DFT results

crystal & functional & activation energy from the adsorbed reactant [eV] \\
\hline
dissociation of adsorbed CCHCHCHCHCC into adsorbed CCHCHCCHCC and H on Ru(10$\bar{1}$5) & RPBE//rev-vdW-DF2 & 0.95 \\